DFT results

cubic Na2HgTe [#225] by LDA => electron effective mass 0.17 m0
rhombohedral molybdenum sesquioxide [#167] by r2SCAN => electronic DOS in a window of about ±0.4 eV centered on the Fermi energy 0.160 states/eV per atom
orthorhombic Ba4SbCl5 [#71], at the lattice parameters of Ba4AsCl5 by PBEsol => calculated min. direct gap 1.047 eV
monoclinic AgGaSO5 [#15] by HSE06+BSE => ground-state direct-exciton binding energy 0.686 eV, n(589 nm) with excitonic effects 1.838
orthorhombic Si2CN4 [#41] by r2SCAN+rVV10 => calculated band gap Eg 4.92 eV
trigonal Mn5Hg3S8 [#156] by TPSS (remark: not the ground state) => electronic DOS in a window of about ±0.4 eV centered on the Fermi energy 0.062 states/eV per atom, spin polarization ratio near the Fermi energy 23.78 %, maximum local spin moment 4.372 μB
tetragonal WNi [#123], at the lattice parameters of WIr by OFR2 => total magnetic moment per atom 0.00 μB per atom
orthorhombic InB6P7 [#44] by PBEsol => calculated band gap Eg 0.00 eV